We ran EAM (force field) on CoNi2Pt [Pmmm, no. 47] (remark: without LO-TO splitting) and found that its maximum zone-center phonon frequency (no LO-TO splitting) is 294 cm⁻¹. We ran r2SCAN on AlCu [Pm-3m, no. 221] (using the NiAl cell parameters) (remark: without LO-TO splitting) and found that its maximum zone-center phonon frequency (no LO-TO splitting) is 316 cm⁻¹. When AsGa4P2Sb [Pm, no. 6] is calculated with PET-OMat-S+D3(BJ) (machine-learned potential) (remark: without LO-TO splitting), the maximum zone-center phonon frequency (no LO-TO splitting) is 349 cm⁻¹. We ran SevenNet-l3i5 (machine-learned potential) on Ag2AlCo2Sb [P3m1, no. 156] (remark: without LO-TO splitting) and found that its maximum zone-center phonon frequency (no LO-TO splitting) is 329 cm⁻¹.